First-principles data

We ran r2SCAN on Mo5WN3 [P3m1, No. 156] (+2% isotropic strain within the (0001) plane) and found that its ε_⊥ (normal to the (0001) plane) is -1.638 %.
When Ir3PuB2 [P6/mmm, No. 191] (+1.6% isotropic strain within the (0001) plane) is calculated with LDA, the average DOS within approximately ±0.2 eV of the Fermi level is 1.188 states/eV per atom, the spin polarisation of the electronic states near the Fermi level is 91.33 % and the highest spin moment of any atom is 4.812 μB.